Simulation summary

GGA-PBE gives Hf₃W₃C₂N₄ (P321) (remark: doubtful: it includes the strain energy of another functional's geometry) an excess enthalpy over a mechanical mixture of P6̄m2 HfWN₂ and P6̄m2 HfWC₂ of -80.12 meV per atom.